{"compound": "ordered Sc0.5In0.25Al0.25N", "space_group": "#166", "method": "PET-OMAD-S (machine-learned potential)", "Hill shear modulus [GPa]": 116.0, "E_VRH [GPa]": 292.7, "second-order elastic constant C11 [GPa]": 385.0, "second-order elastic constant C12 [GPa]": 125.8, "second-order elastic constant C13 [GPa]": 102.3, "second-order elastic constant C33 [GPa]": 409.4}
{"compound": "Y2Ir2Ga", "space_group": "Immm", "method": "SevenNet-0 (machine-learned potential)", "Hill shear modulus [GPa]": 27.95, "E_VRH [GPa]": 78.06, "Poisson's ratio νH in the Hill approximation": 0.397, "polycrystalline P-wave velocity [km s⁻¹]": 3.993, "transverse sound velocity vt of the polycrystalline aggregate [km s⁻¹]": 1.652, "Debye temperature from elastic constants [K]": 203.4}
{"compound": "RbKSeS", "space_group": "P3m1", "method": "MACE-MPA-0 (machine-learned potential)", "Hill shear modulus [GPa]": 8.27, "E_VRH [GPa]": 21.03, "second-order elastic constant C11 [GPa]": 30.05, "second-order elastic constant C12 [GPa]": 15.23, "second-order elastic constant C13 [GPa]": 5.26, "second-order elastic constant C33 [GPa]": 27.82}
{"compound": "ordered Y2Se2.5S0.5", "space_group": "#2", "method": "PET-OMat-S (machine-learned potential)", "Hill shear modulus [GPa]": 27.72, "E_VRH [GPa]": 68.85, "highest zone-center phonon frequency of the computed cell [cm⁻¹]": 253.5, "excess enthalpy over a mechanical mixture of C2/c Y2Se3 and C2/c Y2S3 [meV atom⁻¹]": 10.16, "Poisson's ratio νH in the Hill approximation": 0.242, "polycrystalline P-wave velocity [km s⁻¹]": 4.217}
{"compound": "Ti3Ga5", "space_group": "#47", "method": "MACE-MPA-0 (machine-learned potential)", "Hill shear modulus [GPa]": 63.52, "E_VRH [GPa]": 160.9, "Poisson's ratio νH in the Hill approximation": 0.267, "polycrystalline P-wave velocity [km s⁻¹]": 5.558, "transverse sound velocity vt of the polycrystalline aggregate [km s⁻¹]": 3.136, "Debye temperature from elastic constants [K]": 413.7}
{"compound": "Sr3Bi2", "space_group": "R-3", "method": "PBEsol", "Hill shear modulus [GPa]": 17.14, "E_VRH [GPa]": 42.91, "second-order elastic constant C11 [GPa]": 56.91, "second-order elastic constant C12 [GPa]": 22.44, "second-order elastic constant C13 [GPa]": 14.86, "second-order elastic constant C33 [GPa]": 44.48}
{"compound": "Sc3BSn", "space_group": "#221", "method": "PBEsol", "Hill shear modulus [GPa]": 73.04, "E_VRH [GPa]": 171.9, "second-order elastic constant C11 [GPa]": 208.1, "second-order elastic constant C12 [GPa]": 29.05, "second-order elastic constant C44 [GPa]": 63.72, "Poisson's ratio νH in the Hill approximation": 0.177}
{"compound": "dhcp Pd", "space_group": "#194", "measured": "Pd (Fm-3m): Young's modulus = 124 GPa (in tension), Poisson's ratio = 0.393 (polycrystal, 291 K, pure, cast); Pd (fcc, Fm-3m): shear modulus = 44 GPa, longitudinal speed of sound = 4540 m/s (293 K), transverse speed of sound = 1900 m/s", "method": "PET-OMAD-S (machine-learned potential)", "Hill shear modulus [GPa]": 31.94, "E_VRH [GPa]": 90.94, "energy relative to fcc [meV atom⁻¹]": 14.20, "Poisson's ratio νH in the Hill approximation": 0.424, "polycrystalline P-wave velocity [km s⁻¹]": 4.457, "transverse sound velocity vt of the polycrystalline aggregate [km s⁻¹]": 1.623}
{"compound": "Rb2PdCl3Br", "space_group": "#38", "method": "PBEsol", "Hill shear modulus [GPa]": 7.26, "E_VRH [GPa]": 18.14, "highest zone-center phonon frequency of the computed cell [cm⁻¹]": 329.4, "Poisson's ratio νH in the Hill approximation": 0.250, "polycrystalline P-wave velocity [km s⁻¹]": 2.545, "transverse sound velocity vt of the polycrystalline aggregate [km s⁻¹]": 1.470}
{"compound": "ordered Sc0.25In0.25Al0.5N", "space_group": "#10", "method": "PBEsol", "Hill shear modulus [GPa]": 146.6, "E_VRH [GPa]": 360.7, "Poisson's ratio νH in the Hill approximation": 0.231, "polycrystalline P-wave velocity [km s⁻¹]": 8.682, "transverse sound velocity vt of the polycrystalline aggregate [km s⁻¹]": 5.137}
{"compound": "K2LiF3", "space_group": "#15", "method": "PBEsol", "Hill shear modulus [GPa]": 18.17, "E_VRH [GPa]": 45.69, "highest zone-center phonon frequency of the computed cell [cm⁻¹]": 402.0, "Poisson's ratio νH in the Hill approximation": 0.257, "polycrystalline P-wave velocity [km s⁻¹]": 4.717, "transverse sound velocity vt of the polycrystalline aggregate [km s⁻¹]": 2.696}
{"compound": "GaAl2P3", "space_group": "#44", "method": "PET-MAD-S 1.6 (machine-learned potential)", "Hill shear modulus [GPa]": 48.09, "E_VRH [GPa]": 120.1, "Poisson's ratio νH in the Hill approximation": 0.249, "empirically estimated Vickers hardness [GPa]": 7.262, "polycrystalline P-wave velocity [km s⁻¹]": 7.002, "transverse sound velocity vt of the polycrystalline aggregate [km s⁻¹]": 4.049}
{"compound": "Cu2HgGeSe3Te", "space_group": "#8", "method": "PET-OMAD-S (machine-learned potential)", "Hill shear modulus [GPa]": 20.09, "E_VRH [GPa]": 54.14, "highest zone-center phonon frequency of the computed cell [cm⁻¹]": 247.6, "Poisson's ratio νH in the Hill approximation": 0.347, "polycrystalline P-wave velocity [km s⁻¹]": 3.604, "transverse sound velocity vt of the polycrystalline aggregate [km s⁻¹]": 1.743}
{"compound": "ordered Sn0.25Ge0.75C2", "space_group": "#156", "method": "PET-MAD-S 1.6 (machine-learned potential)", "Hill shear modulus [GPa]": 124.0, "E_VRH [GPa]": 306.6, "second-order elastic constant C11 [GPa]": 319.1, "second-order elastic constant C12 [GPa]": 130.7, "second-order elastic constant C13 [GPa]": 80.62, "second-order elastic constant C33 [GPa]": 547.0}
{"compound": "SrCaSn2O6", "space_group": "Amm2", "method": "rigid-ion Morse (force field)", "Hill shear modulus [GPa]": 75.14, "E_VRH [GPa]": 190.8, "highest zone-center phonon frequency of the computed cell [cm⁻¹]": 763.4, "excess enthalpy over a mechanical mixture of Cmcm CaSnO3 and Cmcm SrSnO3 [meV atom⁻¹]": 8.270, "Poisson's ratio νH in the Hill approximation": 0.270, "polycrystalline P-wave velocity [km s⁻¹]": 6.298}
{"compound": "Ba2SnPbO6", "space_group": "R3", "method": "PBEsol", "Hill shear modulus [GPa]": 32.32, "E_VRH [GPa]": 87.00, "highest zone-center phonon frequency of the computed cell [cm⁻¹]": 565.0, "excess enthalpy over a mechanical mixture of R-3 BaSnO3 and R-3 BaPbO3 [meV atom⁻¹]": 1.397, "Poisson's ratio νH in the Hill approximation": 0.346, "polycrystalline P-wave velocity [km s⁻¹]": 4.439}
{"compound": "Ni3In2Sn", "space_group": "#191", "method": "MACE-MPA-0 (machine-learned potential)", "Hill shear modulus [GPa]": 50.73, "E_VRH [GPa]": 131.1, "second-order elastic constant C11 [GPa]": 185.2, "second-order elastic constant C12 [GPa]": 86.03, "second-order elastic constant C13 [GPa]": 50.33, "second-order elastic constant C33 [GPa]": 202.2}
{"compound": "BaSrZnN2", "space_group": "#107", "method": "PET-OMat-S (machine-learned potential)", "Hill shear modulus [GPa]": 29.62, "E_VRH [GPa]": 75.76, "second-order elastic constant C11 [GPa]": 95.12, "second-order elastic constant C12 [GPa]": 29.91, "second-order elastic constant C13 [GPa]": 32.33, "second-order elastic constant C33 [GPa]": 143.1}
{"compound": "Al3PBiSb", "space_group": "#156", "method": "PET-OMAD-S (machine-learned potential)", "Hill shear modulus [GPa]": 25.60, "E_VRH [GPa]": 66.46, "second-order elastic constant C11 [GPa]": 89.74, "second-order elastic constant C12 [GPa]": 37.84, "second-order elastic constant C13 [GPa]": 32.96, "second-order elastic constant C33 [GPa]": 106.7}
{"compound": "ordered HgSn0.5Ge0.5AsP", "space_group": "#5", "method": "PBEsol", "Hill shear modulus [GPa]": 29.15, "E_VRH [GPa]": 75.85, "highest zone-center phonon frequency of the computed cell [cm⁻¹]": 331.0, "excess enthalpy over a mechanical mixture of I-4 Hg2SnGeP4 and I-4 Hg2SnGeAs4 [meV atom⁻¹]": 5.013, "Poisson's ratio νH in the Hill approximation": 0.301, "polycrystalline P-wave velocity [km s⁻¹]": 3.918}
{"compound": "ordered CuGaSe1.5S0.5", "space_group": "#5", "method": "r²SCAN", "Hill shear modulus [GPa]": 33.58, "E_VRH [GPa]": 87.42, "highest zone-center phonon frequency of the computed cell [cm⁻¹]": 327.8, "excess enthalpy over a mechanical mixture of I-42d CuGaSe2 and I-42d CuGaS2 [meV atom⁻¹]": 4.149, "Poisson's ratio νH in the Hill approximation": 0.302, "polycrystalline P-wave velocity [km s⁻¹]": 4.725}
{"compound": "HfZrGeP", "space_group": "#160", "method": "PET-OMat-S (machine-learned potential)", "Hill shear modulus [GPa]": 44.58, "E_VRH [GPa]": 118.8, "second-order elastic constant C11 [GPa]": 157.7, "second-order elastic constant C12 [GPa]": 81.79, "second-order elastic constant C13 [GPa]": 108.9, "second-order elastic constant C33 [GPa]": 154.3}
{"compound": "ordered Mg0.25Cd0.5Zn0.25Se", "space_group": "#6", "method": "PET-MAD-S 1.6 (machine-learned potential)", "Hill shear modulus [GPa]": 18.41, "E_VRH [GPa]": 49.25, "Poisson's ratio νH in the Hill approximation": 0.338, "polycrystalline P-wave velocity [km s⁻¹]": 3.907, "transverse sound velocity vt of the polycrystalline aggregate [km s⁻¹]": 1.935, "Debye temperature from elastic constants [K]": 216.6}
{"compound": "Zr3PdPtNiAl3", "space_group": "#174", "method": "MACE-MPA-0 (machine-learned potential)", "Hill shear modulus [GPa]": 40.92, "E_VRH [GPa]": 111.3, "second-order elastic constant C11 [GPa]": 188.8, "second-order elastic constant C12 [GPa]": 92.25, "second-order elastic constant C13 [GPa]": 124.1, "second-order elastic constant C33 [GPa]": 140.8}